{"compound": "NH2/NH-terminated amorphous Si3N4 (4.3 NH2/nm², 4.3 NH/nm²)", "system": "reaction [C4H11O3Si]* + Mo(CO)6 → [C4H11O3Si]Mo(CO)5* + CO at a full inhibitor layer of butyltrihydroxysilane (bound by Si(nBu)(OH)3 + NH2* → SiC4H11O3* + NH3; 3.4 per nm²), less one molecule per cell,, in-plane cell area 1.16 nm², pressure of the gas 10 Pa", "method": "transition-state theory on r2SCAN+rVV10", "remark": "not checked against measurements; an unconfirmed saddle; its edge-sharing tetrahedra may be unusually reactive; one patch of a glass that a learned potential made; the reference layer relaxed to a lower form; the slab has a lower form; with estimated vibrations", "Ea(from adsorbed state, 250 °C) in the Arrhenius rate law [eV]": 1.37, "log10 of the prefactor of the reaction from the adsorbed state in s⁻¹ at 250 °C": 11.6, "common logarithm of the forward reaction rate coefficient (per second, from the adsorbed state) at 250 °C": -1.6, "lg(k_rev/s⁻¹), T = 250 °C": 7.0, "log10 of the reaction probability at 250 °C": -11.2}
{"compound": "hydroxylated m-ZrO2(-111) with 4.5 bridging OH/nm²", "system": "reaction [C4H10O3P]H* + Hf(NMe2)4 → [C4H10O3P]Hf(NMe2)3* + HNMe2 (Hf(NMe2)4 = tetrakis(dimethylamido)hafnium) at a full inhibitor layer of butylphosphonic acid (bound by BuPO3H2 + OH* → PC4H10O3* + H2O; 4.5 per nm²), less one molecule per cell,, in-plane cell area 1.33 nm², pressure of the gas 10 Pa", "method": "transition-state theory on rev-vdW-DF2//r2SCAN+rVV10", "remark": "not checked against measurements; from a constrained structure, not a true saddle; the reference layer relaxed to a lower form; the top may be a constrained point on the way into the layer; with estimated vibrations", "Ea(from adsorbed state, 250 °C) in the Arrhenius rate law [eV]": 0.15, "common logarithm of the forward reaction rate coefficient (per second, from the adsorbed state) at 250 °C": 5.6, "log10 of the reaction probability at 250 °C": -7.0}
{"compound": "amorphous SiO2 with 4.1 OH per nm²", "system": "reaction O-H* + HfCl4 → O-HfCl3* + HCl, 1.45 nm² cell, gas at 10 Pa", "method": "transition-state theory on optB88-vdW//r2SCAN+rVV10", "remark": "r2SCAN+rVV10 missed its lab check on sticking probabilities; one patch of a glass that a learned potential made; the slab has a lower form", "Ea(from adsorbed state, 250 °C) in the Arrhenius rate law [eV]": 0.46, "common logarithm of the forward reaction rate coefficient (per second, from the adsorbed state) at 250 °C": 8.1, "lg(k_rev/s⁻¹), T = 250 °C": 9.3, "log10 of the reaction probability at 250 °C": 0.0}
{"compound": "bare Ru(0001)", "system": "reaction RuCpEt(CO)2 → C9H9O2Ru* + H* (by C-H scission; RuCpEt(CO)2 = dicarbonyl(cyclopentadienyl)(ethyl)ruthenium) at a full inhibitor layer of bis(dimethylamino)dimethylsilane (bound by SiMe2(NMe2)2 → SiC6H17N2* + ½ H2; 1.9 per nm²), 1.57 nm² cell, gas at 10 Pa", "method": "transition-state theory on r2SCAN+rVV10", "remark": "not checked against measurements; an unconfirmed saddle; the inhibitors move aside, over an unknown barrier; with estimated vibrations", "Ea(from adsorbed state, 250 °C) in the Arrhenius rate law [eV]": 0.74, "log10 of the prefactor of the reaction from the adsorbed state in s⁻¹ at 250 °C": 11.0, "common logarithm of the forward reaction rate coefficient (per second, from the adsorbed state) at 250 °C": 3.9, "lg(k_rev/s⁻¹), T = 250 °C": 5.0, "log10 of the reaction probability at 250 °C": -8.8}
{"compound": "amorphous Al2O3 with 7.2×10¹⁴ OH/cm²", "system": "reaction O-H* + SiH3Cl → O-SiH3* + HCl, in-plane cell area 1.11 nm², pressure of the gas 10 Pa", "method": "transition-state theory on ωB97M-V//r2SCAN+rVV10", "remark": "r2SCAN+rVV10 missed its lab check on sticking probabilities; a higher saddle may lie on the way; includes a surface proton's move; one patch of a glass that a learned potential made; other bonds change too; the saddle may be that of another motion; the slab has a lower form", "Ea(from adsorbed state, 250 °C) in the Arrhenius rate law [eV]": 0.64, "common logarithm of the forward reaction rate coefficient (per second, from the adsorbed state) at 250 °C": 6.4}
{"compound": "clean cobalt (0001) surface", "system": "reaction MoCl5 → MoCl4* + Cl* at a full inhibitor layer of acetylacetone (enol) (bound by Hacac → C5H7O2* + ½ H2; 2.7 per nm²), less one molecule per cell,, in-plane cell area 1.47 nm², pressure of the gas 10 Pa", "method": "transition-state theory on r2SCAN+rVV10", "remark": "not checked against measurements; with estimated vibrations", "Ea(from adsorbed state, 400 °C) in the Arrhenius rate law [eV]": 0.57, "log10 of the prefactor of the reaction from the adsorbed state in s⁻¹ at 400 °C": 13.2, "common logarithm of the forward reaction rate coefficient (per second, from the adsorbed state) at 400 °C": 8.9, "lg(k_rev/s⁻¹), T = 400 °C": 11.2, "log10 of the forward rate per site in s⁻¹ at 400 °C, ignoring the reverse reaction": 4.1}
{"compound": "Cu2O(100) with 5.6 bridging OH per nm² (a model of copper's native oxide)", "system": "reaction HfCl4 → HfCl3* + Cl* at a full inhibitor layer of ethanol (bound by EtOH + OH* → C2H5O* + H2O; 5.6 per nm²), less one molecule per cell,, 1.43 nm² cell, gas at 10 Pa", "method": "transition-state theory on rev-vdW-DF2//r2SCAN+rVV10", "remark": "not checked against measurements; a higher saddle may lie on the way; with estimated vibrations", "Ea(from adsorbed state, 250 °C) in the Arrhenius rate law [eV]": 0.27, "common logarithm of the forward reaction rate coefficient (per second, from the adsorbed state) at 250 °C": 10.3, "log10 of the forward rate per site in s⁻¹ at 250 °C, ignoring the reverse reaction": 3.2}
{"compound": "clean tungsten (110) surface", "system": "reaction [C2H3O2]* + HfCp2Me2 → Me* + [C2H3O2]Hf(C5H5)2Me* (HfCp2Me2 = bis(cyclopentadienyl)dimethylhafnium) at a full inhibitor layer of acetic acid (bound by AcOH → C2H3O2* + ½ H2; 7.4 per nm²), in-plane cell area 1.48 nm², pressure of the gas 10 Pa", "method": "transition-state theory on rev-vdW-DF2//r2SCAN+rVV10", "remark": "not checked against measurements; from a constrained structure, not a true saddle; with estimated vibrations", "Ea(from adsorbed state, 250 °C) in the Arrhenius rate law [eV]": 7.19, "common logarithm of the forward reaction rate coefficient (per second, from the adsorbed state) at 250 °C": -59.3, "log10 of the reaction probability at 250 °C": -74.2}
{"compound": "amorphous HfO2 with 6.7×10¹⁴ OH/cm²", "system": "reaction [C4H9S]* + Hf(MeCp)2Me(OMe) → Me* + [C4H9S]Hf(MeCp)2(OMe) (Hf(MeCp)2Me(OMe) = methoxo(methyl)bis(methylcyclopentadienyl)hafnium) at a full inhibitor layer of butanethiol (bound by BuSH + OH* → C4H9S* + H2O; 3.3 per nm²), in-plane cell area 1.19 nm², pressure of the gas 10 Pa", "method": "transition-state theory on ωB97M-V//r2SCAN+rVV10", "remark": "not checked against measurements; one patch of a glass that a learned potential made; with estimated vibrations", "Ea(from adsorbed state, 250 °C) in the Arrhenius rate law [eV]": 1.59, "common logarithm of the forward reaction rate coefficient (per second, from the adsorbed state) at 250 °C": -4.8, "lg(k_rev/s⁻¹), T = 250 °C": 8.9, "log10 of the reaction probability at 250 °C": -12.6}
{"compound": "clean molybdenum (110) surface", "system": "reaction SiMe2(C2H4CF3)(NMe2) → C7H15F3NSi* + H* (by C-H scission; SiMe2(C2H4CF3)(NMe2) = (dimethylamino)dimethyl(3,3,3-trifluoropropyl)silane), in-plane cell area 1.12 nm², pressure of the gas 10 Pa", "method": "transition-state theory on r2SCAN+rVV10", "remark": "this method missed its lab check on sticking probabilities", "Ea(from adsorbed state, 250 °C) in the Arrhenius rate law [eV]": 0.32, "log10 of the prefactor of the reaction from the adsorbed state in s⁻¹ at 250 °C": 12.5, "common logarithm of the forward reaction rate coefficient (per second, from the adsorbed state) at 250 °C": 9.3, "lg(k_rev/s⁻¹), T = 250 °C": 1.4, "log10 of the reaction probability at 250 °C": 0.0}
{"compound": "clean (100) surface of TiN", "system": "reaction RuCp2 → C10H9Ru* + H* (by C-H scission, on the surface's metal atoms; RuCp2 = bis(cyclopentadienyl)ruthenium) at a full inhibitor layer of acetic acid (bound by AcOH → C2H3O2* + ½ H2; 5.6 per nm²), less one molecule per cell,, in-plane cell area 1.78 nm², pressure of the gas 10 Pa", "method": "transition-state theory on optB88-vdW//r2SCAN+rVV10", "remark": "not checked against measurements; from a constrained structure, not a true saddle; with estimated vibrations", "Ea(from adsorbed state, 250 °C) in the Arrhenius rate law [eV]": 1.42, "common logarithm of the forward reaction rate coefficient (per second, from the adsorbed state) at 250 °C": -1.0, "log10 of the reaction probability at 250 °C": -7.0}
{"compound": "clean copper (111) surface", "system": "reaction CHO2* + H2 → HCOOH + H* at a full inhibitor layer of HCOOH (bound by HCOOH → CHO2* + ½ H2; 6.7 per nm²), in-plane cell area 1.48 nm², pressure of the gas 10 Pa", "method": "transition-state theory on r2SCAN+rVV10", "remark": "this method missed its lab check on layers' densities and losses", "Ea(from adsorbed state, 250 °C) in the Arrhenius rate law [eV]": 0.52, "log10 of the prefactor of the reaction from the adsorbed state in s⁻¹ at 250 °C": 11.6, "common logarithm of the forward reaction rate coefficient (per second, from the adsorbed state) at 250 °C": 6.5, "lg(k_rev/s⁻¹), T = 250 °C": 5.1, "Ea for desorption of the gaseous product (Arrhenius, 250 °C) [eV]": 1.00, "log10 of the prefactor of desorption of the gaseous product in s⁻¹ at 250 °C": 17.1}
{"compound": "amorphous Ta2O5 with 4.7 OH per nm²", "system": "reaction O-H* + Hf(NO3)4 → O-Hf(NO3)3* + HNO3, 1.27 nm² cell, gas at 10 Pa", "method": "transition-state theory on HSE06-D3(BJ)//r2SCAN+rVV10", "remark": "r2SCAN+rVV10 missed its lab check on sticking probabilities; one patch of a glass that a learned potential made; the saddle may be that of another motion; the slab has a lower form", "Ea(from adsorbed state, 250 °C) in the Arrhenius rate law [eV]": 1.33, "common logarithm of the forward reaction rate coefficient (per second, from the adsorbed state) at 250 °C": 1.1, "lg(k_rev/s⁻¹), T = 250 °C": 11.5, "log10 of the reaction probability at 250 °C": 0.0}
{"compound": "clean platinum (111) surface", "system": "reaction [C6H6N]H* + Hf(NMe2)4 → [C6H6N]Hf(NMe2)3* + HNMe2 (Hf(NMe2)4 = tetrakis(dimethylamido)hafnium) at a full inhibitor layer of aniline (bound by aniline → aniline*; 1.8 per nm²), in-plane cell area 1.67 nm², pressure of the gas 10 Pa", "method": "transition-state theory on optB88-vdW//r2SCAN+rVV10", "remark": "not checked against measurements; with estimated vibrations", "Ea(from adsorbed state, 250 °C) in the Arrhenius rate law [eV]": 0.67, "common logarithm of the forward reaction rate coefficient (per second, from the adsorbed state) at 250 °C": 6.6, "lg(k_rev/s⁻¹), T = 250 °C": 4.2, "Ea for desorption of the gaseous product (Arrhenius, 250 °C) [eV]": 1.05, "250 °C desorption rate constant of the gaseous product, as log10(k/s⁻¹)": 7.4, "log10 of the reaction probability at 250 °C": -3.7}
{"compound": "amorphous TiO2 with 4.1×10¹⁴ OH/cm²", "system": "reaction [C4H11O3P]* + Ru(tmm)(CO)3 → [C4H11O3P]Ru(tmm)(CO)2* + CO (Ru(tmm)(CO)3 = tricarbonyl(trimethylenemethane)ruthenium) at a full inhibitor layer of butylphosphonic acid (bound by BuPO3H2 + OH* → PC4H10O3* + H2O; 3.4 per nm²), in-plane cell area 1.46 nm², pressure of the gas 10 Pa", "method": "transition-state theory on rev-vdW-DF2//r2SCAN+rVV10", "remark": "not checked against measurements; an unconfirmed saddle; one patch of a glass that a learned potential made; with estimated vibrations", "Ea(from adsorbed state, 250 °C) in the Arrhenius rate law [eV]": 1.71, "common logarithm of the forward reaction rate coefficient (per second, from the adsorbed state) at 250 °C": -3.7, "lg(k_rev/s⁻¹), T = 250 °C": 9.8, "log10 of the reaction probability at 250 °C": -16.1}